Calculated properties

DFT-PBEsol run on ordered Ga0.5Al0.5BN2 (#8), -1.6% equibiaxial strain in (100) finished: strain energy per atom = 8.528 meV/atom, ⟨σ_∥⟩ (tension positive) = -10.11 GPa
r2SCAN+rVV10 run on Pb5S2SnTe4 (#6), -2.4% equibiaxial strain in (100) finished: strain energy per atom = 7.111 meV/atom, ⟨σ_∥⟩ (tension positive) = -1.605 GPa
r2SCAN+rVV10 run on Cl2O4PbSb2Sr (#38) finished: ΔH_f = -1.95 eV/atom
r2SCAN-L run on Ca3SSe2 (#71) (remark: doubtful) finished: conduction-band effective mass = 0.43 m_0
WC run on Heusler HfPd2Sn finished: DOS near E_F (about ±0.2 eV) = 0.402 states/eV per atom, mean Fermi velocity ⟨v_F⟩ = 5.417 10⁵ m/s
MS-B86bl run on CaCu4P2 (#166), -0.5% equibiaxial strain in (0001) finished: DOS near E_F (about ±0.2 eV) = 0.208 states/eV per atom
r2SCAN+D3(BJ) run on Al2Br6Ra (#146), lattice fixed to that of RaGa2Br6 (remark: without LO-TO splitting) finished: top zone-centre optical mode = 464 cm^-1
DFT-r2SCAN run on Ag2F6GaLi (#225) finished: computed energy band gap = 2.64 eV
DFT-PBEsol run on CaHg2Te5Zn2 (#160) finished: V/N = 33.1 Å^3/atom
PET-OMat-S (machine-learned potential) run on ordered Ga0.5Al0.25In0.25As0.75Sb0.25 (#8), +1% equibiaxial strain in (100) finished: strain energy per atom = 2.049 meV/atom, ⟨σ_∥⟩ (tension positive) = 1.191 GPa
SevenNet-l3i5 (machine-learned potential) run on Ba2O4Pd (#65) finished: G_VRH = 32.91 GPa, Hill Young's modulus E_H = 85.72 GPa, isotropic Poisson ratio (VRH) = 0.302, polycrystalline longitudinal elastic wave velocity v_l = 4.719 km s⁻¹, aggregate shear-wave velocity V_S = 2.513 km s⁻¹, Θ_D (elastic) = 306.6 K
HISS run on KNaPRb (#186) (remark: without LO-TO splitting) finished: top zone-centre optical mode = 192 cm^-1